First-principles data

We ran MACE-MPA-0 (machine-learned potential) on beta′-molybdenum trioxide (biaxially strained by +1% in the (001) plane, cell otherwise fixed) (remark: doubtful) and found that its ΔE vs. the undeformed cell is 0.711 meV/atom and its average in-plane stress (tensile positive) is 0.677 GPa.